DFT results

- PdIn₂ (C2/m, no. 12): r2SCAN meta-GGA lattice constant a 6.311 Å, lattice constant b 12.80 Å, lattice constant c 6.314 Å
- Sc₆IrSb₂ (P31m, no. 157), neutral Sc-site vacancy (V_Sc) (12-fold site), 27-atom host supercell: rev-vdW-DF2 density of states within about 0.4 eV of the Fermi level 0.981 states/eV per atom